First-principles data

PBEsol predicts that In2AlAs3 in Imm2 (with the lattice vectors of In2AlP3) (remark: doubtful) has an ε_∞ (isotropic average) of 11.51 and a polarization-averaged long-wavelength refractive index of 3.393.
PBEsol gives Li4BaSe2I2 in P4/mmm an ε_∞ (isotropic average) of 4.125 and a polarization-averaged long-wavelength refractive index of 2.031.